{"formula": "tetragonal Sn3Pb", "sg": "#122", "xc": "HSE06 hybrid DFT", "remark": "doubtful: the k-mesh, or the interpolation on it, may be too coarse", "DOS within ~0.4 eV of EF [states/eV per atom]": 0.438}
{"formula": "trigonal Ga3PAsSb", "sg": "#156", "case": "selenium incorporated on the phosphorus sublattice (site 1 of 2), substitution level 1/8", "xc": "N12", "remark": "doubtful", "substitution energy [eV]": 0.13}
{"formula": "monoclinic Mg2CdHgSe4", "sg": "#8", "xc": "HSE06 hybrid DFT", "electron effective mass [mₑ]": 0.12}
{"formula": "tetragonal BaGaSbF", "sg": "#129", "case": "(101)-oriented surface, 8.3 Å thick film", "xc": "HSE06 hybrid DFT", "remark": "doubtful: it includes the strain energy of another functional's geometry", "E_surf [J/m²]": 0.27}